DFT results

| compound | system | functional | remark | result |
|---|---|---|---|---|
| atomic Cl on CoSi2(111), Si termination, precovered by 9.9 Cl per nm² | simulation cell of 1.12 nm² in the surface plane | rev-vdW-DF2 | the surface itself rearranges; the layer rearranges into a lower form than its reference; the layer has a lower arrangement that the search missed; may include a further rebuilding of the surface | closest Cl(ads)–Si(surf) contact 2.10 Å |
| Cl2/β-Si3N4(0001) (clean surface) | molecular adsorbate, areal density 0.67 nm⁻² | r2SCAN+rVV10 | the surface is metastable, as it has a lower form; at best metastable, as a reacted form is lower in r2SCAN+rVV10 | shortest bond length between an Cl atom of the adsorbate and an Si atom of the surface 2.33 Å; largest Cl-Cl bond length change upon adsorption 0.155 Å |